According to the study of a defect (r²SCAN, against HSE06's band edges), interstitial S in B4C [Cm] has a ΔE<sub>f</sub> of the defect at midgap under optimal growth conditions for its formation of 7.66 eV and an interstitial E<sub>f</sub> at E<sub>F</sub> = E<sub>g</sub>/2 (elemental chemical potential) of 6.43 eV.
At the r²SCAN+U level, interstitial O in Ba2CoO4 [P21/c] shows an O–host binding energy for a single guest atom of -0.57 eV, an effective volume of one added oxygen atom of 15.0 Å^3, a Δμ<sub>tot</sub> of the cell upon incorporation of a single O atom of 0.00 μ_B and a magnitude of the relaxation volume of a single O interstitial of 14.98 Å^3.